{"formula": "Cs3La3TeS5", "sg": "Cm", "xc": "PET-OMAD-S (machine-learned potential)", "shear modulus (VRH average) [GPa]": 14.53, "Hill-averaged Young's modulus [GPa]": 37.92, "max. Γ phonon freq. (computed cell) [cm⁻¹]": 212.2, "energy relative to the composition-weighted average of CsLaS2 and CsLaTe2 in their R-3m forms [meV per atom]": -0.067, "Hill-averaged Poisson ratio": 0.305, "polycrystalline P-wave velocity [km/s]": 3.348}
{"formula": "rhombohedral tungsten(IV) sulfide", "xc": "r2SCAN+D3(BJ)", "shear modulus (VRH average) [GPa]": 43.86, "Hill-averaged Young's modulus [GPa]": 106.8, "elastic modulus C11 [GPa]": 258.9, "elastic modulus C12 [GPa]": 60.54, "elastic modulus C13 [GPa]": 13.17, "elastic modulus C33 [GPa]": 50.97, "expt.": "WS2 (P63/mmc): Young's modulus = 302.4 GPa (monolayer)"}
{"formula": "Fe1 Ge1 Sc2 Si1", "sg": "#12", "xc": "SevenNet-0 (machine-learned potential)", "shear modulus (VRH average) [GPa]": 35.35, "Hill-averaged Young's modulus [GPa]": 95.40, "Hill-averaged Poisson ratio": 0.349, "polycrystalline P-wave velocity [km/s]": 5.582, "speed of sound (shear waves, polycrystal) [km/s]": 2.687, "Debye temperature from elastic constants [K]": 351.7}
{"formula": "B2 Fe2 Os1 Zr1", "sg": "#65", "xc": "MACE-MPA-0 (machine-learned potential)", "shear modulus (VRH average) [GPa]": 133.6, "Hill-averaged Young's modulus [GPa]": 338.6, "max. Γ phonon freq. (computed cell) [cm⁻¹]": 702.6, "Hill-averaged Poisson ratio": 0.268, "polycrystalline P-wave velocity [km/s]": 6.453, "speed of sound (shear waves, polycrystal) [km/s]": 3.635}